{"formula": "Ga2MoO6", "sg": "#136", "xc": "an optimally tuned hybrid (PBE-based)", "tuned SR EXX fraction [%]": 20.8, "quadratic spread of the Wannier function used to tune the functional [Å²]": 1.12}
{"formula": "InGa2AlO6", "sg": "#11", "xc": "r2SCAN meta-GGA", "average volume per atom [Å³ per atom]": 11.1}
{"formula": "AuGe15Te8Se8", "sg": "#1", "xc": "r2SCAN meta-GGA", "E_f [eV atom⁻¹]": -0.08}
{"formula": "BiSb2Te3", "sg": "#164", "xc": "r2SCAN+D4", "theoretical bandgap energy [eV]": 0.00}
{"formula": "Ti2In2N", "sg": "#166", "xc": "r2SCAN meta-GGA", "net magnetization [Bohr magnetons per atom]": 0.00}
{"formula": "BeGeP2", "sg": "I-42d", "case": "(110) surface", "xc": "band alignment in G0W0 (on r2SCAN's bands)", "one-shot GW electron affinity at the most stable facet [eV]": 4.45}
{"formula": "Ag2Ga2Se3S", "sg": "#5", "case": "Sb_Se defect", "xc": "the study of a defect (r2SCAN, along one configuration coordinate)", "defect luminescence FWHM at 300 K [eV]": 0.23, "defect electron-phonon coupling strength (Huang-Rhys S)": 7.7}
{"formula": "Ca8Pt6SbBF48", "sg": "R-3", "case": "no spin", "xc": "r2SCAN0", "theoretical minimum direct energy gap [eV]": 6.28, "mass density [g/cc]": 4.70}
{"formula": "CuPt-ordered GaAlAs2", "xc": "r2SCAN+rVV10", "shallow-donor binding energy in the hydrogenic effective-mass approximation [meV]": 9.7, "donor Bohr radius [angstrom]": 63.7, "static dielectric constant for point-charge screening": 11.7}
{"formula": "(2-1-12) WAlSi surface", "sg": "#153", "xc": "DFT-LDA", "work function φ [eV]": 4.75}
{"formula": "Zn2AlO2N", "sg": "#36", "xc": "G0W0 with the Wannier-Mott model (from r2SCAN)", "remark": "with the binding by the Wannier-Mott model", "theoretical optical bandgap at the G0W0/BSE level [eV]": 3.67, "G0W0-BSE energy of the first direct exciton [eV]": 3.67}
{"formula": "Cu3Sn4", "sg": "C2/m", "case": "(100) surface", "xc": "r2SCAN meta-GGA", "surface energy γ [J/m2]": 0.43}
{"formula": "CdZn2Se3", "sg": "Cc", "case": "Ge on Se's site", "xc": "the study of a defect (r2SCAN+rVV10, against HSE06's band edges, with one trapped carrier's self-interaction removed)", "mid-gap defect formation energy in the most favourable chemical-potential limit [eV]": 2.32, "E_form (lowest-energy defect site, midgap E_F, growth conditions favouring the defect) [eV]": 2.23}
{"formula": "(112) TiTa2Mo surface", "sg": "#71", "xc": "r2SCAN meta-GGA", "surface energy γ [J/m2]": 2.50}
{"formula": "(20-21) YCo3Ga2 surface", "sg": "#191", "xc": "r2SCAN meta-GGA", "surface energy γ [J/m2]": 1.67}
{"formula": "CaIrO3-type magnesium metagermanate", "xc": "py-sc-fermi, on r2SCAN's energies with HSE06's band edges", "log10 of the free electron concentration in cm⁻³ at 300 K": 11.7, "E_C − E_F at 300 K [eV]": 0.41, "log10 of the dissolved donor concentration in cm⁻³": 20.7}
{"formula": "silver metagermanate", "sg": "#19", "xc": "HSE06 hybrid DFT", "theoretical minimum direct energy gap [eV]": 1.33}
{"formula": "(110) YSc2Mg2 surface", "sg": "#139", "xc": "r2SCAN meta-GGA", "surface energy γ [J/m2]": 1.07}
{"formula": "La4Ni3Rh", "sg": "Pmm2", "xc": "MS2", "net magnetization [Bohr magnetons per atom]": 0.00}
{"formula": "ZrRu3C", "sg": "#221", "xc": "r2SCAN meta-GGA", "theoretical bandgap energy [eV]": 0.00}
{"formula": "PbCu2CdSeS3", "sg": "#8", "xc": "r2SCAN meta-GGA", "theoretical bandgap energy [eV]": 0.00}
{"formula": "Sc3Cu2Ag", "sg": "#123", "case": "neutral V_Cu defect", "xc": "r2SCAN+rVV10", "change in net magnetic moment per vacancy [Bohr magnetons]": 0.00}
{"formula": "Ti2InN", "sg": "P63/mmc", "xc": "r2SCAN meta-GGA", "average formation energy E_f for a vacancy set [eV]": 1.68}
{"formula": "Ba3Ga4O9", "sg": "#2", "xc": "HSE06 hybrid DFT", "theoretical minimum direct energy gap [eV]": 4.74, "theoretical band gap with SOC [eV]": 4.68}